hydroxylated α-cristobalite SiO2(101) (single silanols, 4.9 OH/nm²), reaction Al-O-H* + SiCl4 → Al-O-SiCl3* + HCl (next cycle's ligand exchange; following O-H* + AlMe3 → O-AlMe2* + CH4 and then O-AlMe2* + H2O → O-AlMe(OH)* + CH4 and then O-AlMe(OH)* + H2O → O-Al(OH)2* + CH4; the grafted Al is bonded to one O and one OH of the surface), cell area 1.63 nm² by r2SCAN+rVV10 (remark: the starting surface has a lower form) => length of the new silicon–oxygen bond in the reaction product 1.57 Å